Compound; System; Method; Remark; Arrhenius activation energy for molecular desorption (250 °C) [eV]; log10 of the pre-exponential factor for molecular desorption in s⁻¹ at 250 °C; 150 °C rate constant for desorption as the intact molecule, as log10(k/s⁻¹); 250 °C rate constant for desorption as the intact molecule, as log10(k/s⁻¹); 350 °C rate constant for desorption as the intact molecule, as log10(k/s⁻¹)
bare Ru(0001); "tricarbonyl(trimethylenemethane)ruthenium adsorbed on a full inhibitor layer of CF3C2H4SH (bound by CF3C2H4SH → C3H4SF3* + ½ H2; 5.7 per nm²), less one molecule per cell,, 1.57 nm² cell"; transition-state theory on r2SCAN+rVV10; "not checked against measurements; the reference layer relaxed to a lower form; with estimated vibrations"; 0.58; 17.6; 10.6; 11.9; 12.8